Calculations on Mg2HfO4 (Imma) with PBEsol yield a V/N of 11.7 A^3/atom. With r2SCAN0+SOC, we obtain for Ba2MgS3 (#164) a V/N of 27.2 A^3/atom.